First-principles data

rev-vdW-DF2 run on germanium (100)-(2×1) surface with one SH group and one hydrogen atom per dimer and the groups lined up on one side of the row, band of the Ge-S stretch of SH bonded to Ge (4 modes per cell), 1.3 nm² cell finished: mean bond length ⟨r⟩ of the stretching bonds = 2.268 Å